HfZrO4 (space group Pc, No. 7), Va_{O}-La_{Zr}, alloy with ordered site occupancies, energetically preferred defect structure taken separately for each charge by DFT-HSE06 (remark: not checked against measurements) -> (1+/0) CTL above the VBM 3.94 eV, pressure coefficient of ε(+1/0) − E_V 0 meV/GPa, pressure coefficient of the (+1/0) transition level relative to the conduction band, as depth below the CBM 11 meV/GPa
interstitial Ni inside the layer in free-standing monolayer 1T-SnS2 by r²SCAN+rVV10 + spin-orbit coupling (remark: the same atoms are lower as another defect; a charge between them is left out, and may be lower; such values missed their lab check) -> (2+/0) CTL above the VBM 0.38 eV
AlN, Zr_{Al}-O_{N}, lowest-energy configuration for each charge state by DFT-r2SCAN (remark: the spin is unsure; not checked against measurements) -> (1+/0) CTL above the VBM 3.78 eV, pressure coefficient of ε(+1/0) − E_V 6 meV/GPa, pressure coefficient of the (+1/0) transition level relative to the conduction band, as depth below the CBM 36 meV/GPa
tetragonal SrTiO3 (space group I4/mcm, No. 140), Ag_{Ti} center, total spin moment of 1 μB in the -2 charge state and 0 μB in the -3 charge state by HISS (remark: depends on the cell's size; may include a distortion of the host itself; this method missed its lab check) -> (2−/3−) CTL above the VBM 2.70 eV, (2−/3−) CTL below the CBM 1.36 eV
GaN, Va_{N}-Mg_{Ga}, total spin moment of 0 μB in the +2 charge state and 1 μB in the +1 charge state by DFT-r2SCAN (remark: one charge is never the lowest (negative U); this method missed its lab check) -> (2+/1+) CTL above the VBM 0.22 eV, (2+/1+) CTL below the CBM 2.14 eV
monoclinic HfO2 (space group P21/c, No. 14), Ta_{Hf}-Ba_{Hf}, total spin moment of 0 μB in the -1 charge state and 1 μB in the -2 charge state by HISS (remark: this method missed its lab check) -> (1−/2−) CTL above the VBM 5.56 eV, (1−/2−) CTL below the CBM 1.02 eV
monoclinic ZrO2 (space group P21/c, No. 14), K_{Zr} center by DFT-HSE06 (remark: a charge may not be stable; the host's gap may be too narrow) -> (1+/0) CTL above the VBM 1.34 eV, (1+/0) CTL below the CBM 3.94 eV, (0/1−) CTL above the VBM 1.36 eV, (0/1−) CTL below the CBM 3.93 eV
GaSb, Cd_{Ga} center by DD-RSH-CAM (remark: an unsure finite-size correction; spin-orbit coupling matters here, and is left out; may be too deep; this method missed its lab check) -> (0/1−) CTL above the VBM 0.17 eV, (0/1−) CTL below the CBM 0.85 eV
cubic Y2O3 (space group Ia-3, No. 206), Fe_{Y} center, 8a site, CN = 6 (O), d_avg = 2.28 Å by DD-RSH-CAM (remark: less sure for a partly filled d or f shell; a charge may not be stable; the host's gap may be too wide; this method missed its lab check) -> (2+/1+) CTL above the VBM 1.58 eV, (2+/1+) CTL below the CBM 5.50 eV, (1+/0) CTL above the VBM 1.74 eV, (1+/0) CTL below the CBM 5.34 eV
rhombohedral BaTiO3, Pd_{Ba} center by DD-RSH-CAM (remark: less sure for a partly filled d or f shell) -> (2+/1+) CTL above the VBM 1.27 eV, (2+/1+) CTL below the CBM 3.92 eV, (1+/0) CTL above the VBM 1.68 eV, (1+/0) CTL below the CBM 3.51 eV, (0/1−) CTL above the VBM 3.04 eV, (0/1−) CTL below the CBM 2.15 eV
orthorhombic Si2CN4 (space group Aea2, No. 41), Zr_{C} center by r²SCAN with HSE06 band edges + a polaron self-interaction correction (remark: less sure for a partly filled d or f shell; the host's gap may be too narrow) -> (1+/0) CTL above the VBM 2.07 eV, (1+/0) CTL below the CBM 3.70 eV
cubic InAl3As4 (space group P-43m, No. 215), Mo_{i} center, alloy with ordered site occupancies by DD-RSH-CAM (remark: a lower state may be missing; less sure for a partly filled d or f shell; this method missed its lab check) -> (2+/1+) CTL above the VBM 0.57 eV, (2+/1+) CTL below the CBM 1.69 eV, (1+/0) CTL above the VBM 1.16 eV, (1+/0) CTL below the CBM 1.09 eV
rhombohedral Bi3SbTe6 (space group R-3m, No. 166), Na_{i} center, alloy with ordered site occupancies by HSE06 + a hydrogenic model with r²SCAN's band mass (remark: a lower state may be missing; spin-orbit coupling matters here, and is left out; this method missed its lab check) -> (1+/0) CTL above the VBM 0.72 eV, (1+/0) CTL below the CBM 0.00 eV
rutile GeO2 (space group P42/mnm, No. 136), Va_{Ge} center, net magnetization 1 μB (q = -1), 2 μB (q = -2), metastable geometry for q = -1 by DFT-HSE06 (remark: may be a broken-symmetry spin state) -> (1−/2−) CTL above the VBM 1.28 eV, (1−/2−) CTL below the CBM 2.49 eV